Simulation summary

Q: What does r2SCAN+U+rVV10 give for Fe2(SO4)2(OH)2·7H2O (space group #1)?
A: The shear modulus G is 14 GPa and the E is 38 GPa.

Q: What does r2SCAN+rVV10 give for AgMn2AlTe4 (space group I-4)?
A: The shear modulus G is 14 GPa and the E is 38 GPa.

Q: What does r2SCAN give for La7Be3B39 (space group #146)?
A: The shear modulus G is 123 GPa and the E is 297 GPa.

Task: estimate the r2SCAN result for FeTeSe (space group Pmn21).
Answer: shear modulus G 33 GPa and E 83 GPa

Task: estimate the r2SCAN result for Sr2CoRh (space group #160).
Answer: shear modulus G 12 GPa and E 32 GPa

Task: estimate the r2SCAN result for CoNiB (space group #69).
Answer: shear modulus G 124.8 GPa and E 323 GPa

Q: What does r2SCAN give for ZrMnSi2 (space group #71)?
A: The shear modulus G is 111 GPa and the E is 261 GPa.

Q: What does r2SCAN give for AuAsO3 (space group #52)?
A: The shear modulus G is 6 GPa and the E is 16 GPa.